{"compound": "amorphous HfO2 film surface with an areal OH density of 6.7/nm²", "system": "reaction O-H* + MoCl5 → O-MoCl4* + HCl, at a gas pressure of 10 Pa, in a 1.19 nm² simulation cell", "method": "transition-state theory on r2SCAN+rVV10", "remark": "not checked against measurements; one patch of a glass that a learned potential made; other bonds change too; with estimated vibrations", "EA (Arrhenius) for volatile product desorption at 250 °C [eV]": 0.53, "log10 of the pre-exponential of the product desorption step in s⁻¹ at 250 °C": 16.8, "base-10 logarithm of the product desorption rate constant in s⁻¹ at 250 °C": 11.7}
{"compound": "e + GeH(SiH3) → SiH3 + GeH+ + 2e (dissociative ionization, gas phase)", "method": "CCSD(T)//ωB97X-D3(BJ)", "remark": "not checked against measurements", "Eth (thermochemical, 0 K) [eV]": 10.18}
{"compound": "clean (100) surface of TiN", "system": "reaction [C4H7O]* + MoO2Cl2 → Cl* + [C4H7O]MoO2Cl* at a full inhibitor layer of butanal (bound by butanal → C4H7O* + ½ H2; 5.6 per nm²), supercell area of 1.78 nm²", "method": "r2SCAN+rVV10", "remark": "not checked against measurements", "reaction energy from the separated reactants to the adsorbed products [eV]": -1.61}
{"compound": "CH3C(C)(CH2)NH2* → CH3C(CH2)NH2* + C* on Co(0001)", "method": "RPBE//rev-vdW-DF2", "forward activation barrier from the adsorbed reactant [eV]": 0.76}
{"compound": "polar orthorhombic Hf0.5Zr0.5O2 containing Si on 6.25% of cation sites and uncompensated V_O on 3.12% of O sites", "system": "zero external stress, one Hf15Zr15Si2O62 SQS supercell, one domain, index 1 for the long axis and 3 for the polar axis, pointing along P relative to fluorite", "method": "r2SCAN+rVV10", "remark": "not checked against measurements; the polar phase is strongly distorted; functionals disagree widely", "d33,f of a substrate-clamped film along the c axis [pm/V]": -4.92}
{"compound": "amorphous In-Ga-Zn oxide (In:Ga:Zn = 2:1:1)", "system": "O atom (bonded to 3 In and 1 Zn; to 1 In, 1 Ga and 1 Zn without the defect; 3.36 Å from the defect) at interstitial H (charge -1; as a hydroxyl; nearest metals Ga at 2.4 Å, Zn at 2.6 Å, Ga at 2.6 Å, Ga at 2.6 Å and In at 2.9 Å)", "method": "r2SCAN", "remark": "not checked against measurements; a learned potential made the glass; the structure isn't a minimum in HSE06; metals trap two of the electrons, and in HSE06 such forms are almost never as stable as charge +1; includes a lasting rearrangement of the glass; without the cell's charged background, about 0.2 eV higher per unit of positive charge; with the core hole its sign may differ", "initial-state oxygen 1s core-electron binding energy minus its mean value in the film without defects [eV]": 0.04, "O 1s BE shift (initial state only, same atom, defective minus pristine) [eV]": 0.02}
{"compound": "amorphous TiO2 film surface with an areal OH density of 4.1/nm²", "system": "inhibitor layer of bis(dimethylamino)dimethylsilane (bound by SiMe2(NMe2)2 + H* → SiC4H12N* + C2H7N), supercell area 1.46 nm², surface density 0.7 molecules per nm²", "method": "r2SCAN+rVV10", "remark": "one patch of a glass that a learned potential made", "vdW surface coverage fraction": 0.26, "diameter of the widest gap between adsorbed molecules [Å]": 7.9, "average adsorbate height above the surface (to the top atom of each molecule) [Å]": 3.0}
{"compound": "amorphous form of In2O3", "system": "In atom (neighbours O at 2.13, 2.19, 2.20 and 2.23 Å; H at 1.76 Å; nearest metal In at 3.26 Å; 1.76 Å from the defect) at an O vacancy holding one H (charge -1; as H on metal; the missing O was bonded to 3 In; nearest metals In at 2.1 Å, In at 2.4 Å, In at 2.5 Å, In at 3.2 Å and In at 3.6 Å)", "method": "LAK on r2SCAN geometries", "remark": "such values missed their lab check, which had only other elements; a learned potential made the glass; it may ionize in a larger cell; metals trap two of the electrons, and in HSE06 such forms are almost never as stable as charge +1; includes a lasting rearrangement of the glass", "C_Q (e²qQ/h) of ¹¹⁵In [MHz]": -226, "ηQ": 0.67}
{"compound": "Ge-I", "system": "Si_Ge-N_Ge complex, at the measured lattice, charge +1, C3v symmetry, local vibrational mode: the 2nd highest of 4, shared by the defect's N and Si, 2-fold degenerate", "method": "r2SCAN", "harmonic vibrational frequency [1/cm]": 400, "harmonic vibrational frequency (64-site supercell, single k-point) [1/cm]": 400, "ω_harm (defect ²⁸Si → ³⁰Si) [1/cm]": 394, "ν̃_harm (¹⁴N → ¹⁵N at the defect's N) [1/cm]": 395}
{"compound": "gas-phase ligand exchange NiCp2 + AlCl3 → NiCpCl + AlCpCl2", "method": "ωB97X-D3(BJ)", "length of the new nickel–chlorine bond in the first reaction product [Å]": 2.10, "MBO of the newly formed Ni–Cl bond in product 1": 1.02, "Hirshfeld stockholder charge on the first product's nickel atom [e]": 0.26, "length of the new aluminum–carbon bond in the second reaction product [Å]": 2.19, "second-product Mayer bond order for the newly created Al–C bond": 2.18, "q_Hirshfeld(Al) in product 2 [e]": 0.46}
{"compound": "polar orthorhombic ZrO2 (space group Pca2_1) with 6.25% of the cations replaced by Al and 3.12% by W", "system": "fully relaxed Zr29Al2WO64 supercell, one special quasi-random structure", "method": "r2SCAN+rVV10", "effective coordination number (ECN) of Al": 5.5, "mean bond length at Al sites [Å]": 1.947, "effective coordination number (ECN) of Zr": 6.4, "mean bond length at Zr sites [Å]": 2.133, "effective coordination number (ECN) of W": 5.4, "mean bond length at W sites [Å]": 1.896}
{"compound": "tetragonal YB4", "space_group": "#127", "system": "r2SCAN-optimized geometry", "method": "r2SCAN + spin-orbit coupling + Boltzmann transport with a constant mean free path", "remark": "the same calculation in r2SCAN missed its lab check; so anisotropic that a polycrystal's value can lie far from the mean", "ordinary low-field Hall coefficient RH for B ∥ a at 295 K (negative for electrons) [×10⁻¹⁰ m³/C]": -1.06, "weak-field ordinary Hall constant at 295 K for a c-axis field (positive if hole-like) [×10⁻¹⁰ m³/C]": -16.6, "direction-averaged initial slope dρ_H/dB of the ordinary Hall resistivity at 295 K (negative if electron-like) [×10⁻¹⁰ m³/C]": -6.24}
{"compound": "amorphous Ga-Zn-O with Ga:Zn = 1:2", "system": "O atom (bonded to 4 Zn; 3.51 Å from the defect) at an O vacancy (charge 0; the missing O was bonded to 4 Zn; nearest metals Zn at 1.5 Å, Zn at 1.5 Å, Zn at 1.8 Å, Ga at 2.9 Å and Zn at 3.0 Å)", "method": "LAK on r2SCAN geometries", "remark": "such values missed their lab check; a learned potential made the glass", "¹⁷O quadrupole coupling C_Q (eQV_zz/h) [MHz]": -1.82}
{"compound": "neodymium-doped wurtzite AlN (8.33% of cation sites)", "system": "0 GPa, Al44Nd4N48 quasirandom supercell, single configuration, one polar domain", "method": "HSE06", "remark": "not checked against measurements", "elastic stiffness constant C11 [GPa]": 346, "elastic stiffness constant C12 [GPa]": 137, "elastic stiffness constant C13 [GPa]": 113, "elastic stiffness constant C33 [GPa]": 335, "elastic stiffness constant C44 [GPa]": 103}
{"compound": "clean (110) facet of W", "system": "reaction HCOOH → O2CH* + H* (by O-H scission), supercell area of 1.13 nm²", "method": "r2SCAN+rVV10", "Bader charge of the reacting W atom at the transition state [e]": 0.34, "Bader charge of the reacting O atom at the transition state [e]": -1.06, "Bader charge of the reacting H atom at the transition state [e]": 0.14}
{"compound": "3-layer H-MoTe2 slab in the AbA/CaC/AbA configuration", "system": "site order: bottom to top, uppercase = anion", "method": "optB86b-vdW", "remark": "not checked against measurements", "lattice parameter fixed to that of the isolated monolayer [Å]": 3.518, "interlayer binding energy per interface [meV/Å²]": 24.80, "potential step (top vacuum minus bottom vacuum) [mV]": 0.0, "out-of-plane polarization P_2D (positive upward) [pC/m]": 0.000}
{"compound": "gaseous RuH(OSi(CH3)(OSiH3)2)(C2H5)Cp(CO)", "method": "ωB97X-D3(BJ)", "remark": "a species has a lower, rearranged form", "permanent electric dipole moment (μ) [D]": 5.40}
{"compound": "(1 1 0)-oriented orthorhombic Ni2Si surface", "space_group": "#62", "system": "outer planes as cut: Ni/Ni/Si/Si at depths of 0.0/0.4/0.5/0.7 Å, axes: 5.0 × 3.7 × 7.0 Å", "method": "optB88-vdW//rev-vdW-DF2", "remark": "not checked against measurements", "surface formation energy [J/m^2]": 2.0}
{"compound": "CH2CCH on the silicon-terminated IrSi(011) surface, Miller index referred to axes b < a < c", "method": "rev-vdW-DF2", "nearest-neighbour C_ads–Si_surf distance [Å]": 1.85, "nearest-neighbour C_ads–Ir_surf distance [Å]": 2.24, "intra-adsorbate C–H bond length [Å]": 1.09, "longest C-C bond length in the adsorbate [Å]": 1.51}
{"compound": "reaction of Co(tmeda)Cl2* with AlI2* to form Co(tmeda)Cl* and AlClI2* on Al/Co-terminated CoAl(110)", "system": "tmeda: tetramethylethylenediamine", "method": "rev-vdW-DF2", "remark": "this method missed its lab check; a bond is so stretched that an adsorbate may be little more than its pieces; the barrier may be far too high, as the path may not begin at the reactant's lowest pose; further bonds break past the saddle", "ΔE‡ from the separately adsorbed reactants [eV]": 0.93}
{"compound": "deprotonation of [HfF2(OH)2(H2O)2] to [HfF2(OH)3(H2O)]⁻ and H⁺ in aqueous solution", "method": "ωB97M-V/SMD//B3LYP-D4 with 12 explicit outer waters plus a DLPNO-CCSD(T) correction found without them", "remark": "the same calculation in ωB97M-V/SMD missed its lab check; the method's mean absolute error on like measurements is 1.9 log units", "−log Ka at 25 °C": 4.1}
{"compound": "Ti(CH3)2Cp2 adsorbed on Al-terminated Al3Ti(110)", "method": "rev-vdW-DF2", "remark": "this method missed its lab check on binding energies; some starts fell apart, so it may be short-lived", "harmonic free energy of adsorption at 10 Pa and 200 °C [eV]": 0.69, "harmonic free energy of adsorption at 10 Pa and 300 °C [eV]": 0.96, "harmonic free energy of adsorption at 10 Pa and 400 °C [eV]": 1.22}
{"compound": "Si-substituted InGaZnO4 (R3m, 11.1% of the Zn sublattice, 1.4×10²¹ cm⁻³)", "system": "host crystal with unmixed Ga and Zn layers at its undoped r2SCAN lattice constants, regularly spaced neutral dopants, without spin-orbit effects", "method": "LAK on r2SCAN geometries", "remark": "the same calculation in HSE06 missed its lab check", "cc component of the optical mass tensor for undoped host bands rigidly filled to the same electron density [m₀]": 0.957, "m*_opt ⊥ c (undoped host, rigid bands, same n) [m₀]": 0.535}
{"compound": "EtOH adsorbed on α-quartz SiO2(0001) with 9.7 geminal silanols per nm²", "system": "non-dissociative adsorption, θ = 0.70 nm⁻²", "method": "HSE06-D3//r2SCAN+rVV10", "remark": "the same calculation in r2SCAN+rVV10 missed its lab check", "Ead (negative values indicate attraction to the surface) [eV]": -0.68}